When the As_Si-F_i associate in Si (charge +1, spin 1/2, about Cs symmetry, nucleus: Si with 4 Si at 2.34 to 2.36 Å, 5.51 Å from the atom with the most spin, mean of 2 alike) is calculated with DFT-HSE06 (remark: this charge is never the stable one; probably depends on the cell's size; the isotropic part lacks core polarization), the smallest-magnitude principal value of the ²⁹Si hyperfine tensor is -24.2 MHz, the middle principal silicon-29 HFC value by magnitude is -24.5 MHz and the ²⁹Si HF tensor principal value A_ii (largest in magnitude) is -27.9 MHz.
We ran DFT-HSE06 on a B_C center in 4H-SiC (4H polytype, charge 0, spin 1/2, on the quasi-cubic site of C, about C1 symmetry, nucleus: Si with 3 C at 1.87 to 1.90 Å and 1 B at 1.99 Å, 1.99 Å from the atom with the most spin) (remark: the isotropic part lacks core polarization) and found that its smallest-magnitude principal value of the ²⁹Si hyperfine tensor is -4.18 MHz, its middle principal silicon-29 HFC value by magnitude is -6.10 MHz and its ²⁹Si HF tensor principal value A_ii (largest in magnitude) is -65.7 MHz.
When a Cr_Si center in beta-Si3N4 (charge -1, spin 3/2, about Cs symmetry, nucleus: Si with 4 N at 1.68 to 1.75 Å, 3.01 Å from the atom with the most spin) is calculated with DFT-HSE06 (remark: the isotropic part lacks core polarization), the smallest-magnitude principal value of the ²⁹Si hyperfine tensor is -4.52 MHz, the middle principal silicon-29 HFC value by magnitude is -4.91 MHz and the ²⁹Si HF tensor principal value A_ii (largest in magnitude) is -6.83 MHz.
When a Fe_Si center in α-quartz SiO2 (charge -2, spin 2, about C2 symmetry, nucleus: Si with 4 O at 1.56 to 1.65 Å, 3.11 Å from the atom with the most spin, mean of 2 alike) is calculated with DFT-HSE06 (remark: the isotropic part lacks core polarization), the smallest-magnitude principal value of the ²⁹Si hyperfine tensor is -3.44 MHz, the middle principal silicon-29 HFC value by magnitude is -3.89 MHz and the ²⁹Si HF tensor principal value A_ii (largest in magnitude) is -5.24 MHz.